SevenNet-l3i5 (machine-learned potential) run on SrZn2Ga2 (P4/nmm, No. 129) finished: formation energy = -0.36 eV per atom
MS2 run on NiCuAl3 (P3m1, No. 156), +3.6% shear, axes [1-100] and [0001] finished: density of states within about 0.2 eV of the Fermi level = 0.199 states/eV per atom
DFT-r2SCAN run on wurtzite cadmium selenide (P63mc, No. 186), +2.4% isotropic strain within the (0001) plane finished: computed band gap = 0.98 eV; vs measured: unstrained CdSe (P63mc): band gap 1.7 eV (300 K)
HSE06@PBE run on In4Ga4SSe7 (Pm, No. 6), +2.4% [010] uniaxial strain finished: computed band gap = 1.01 eV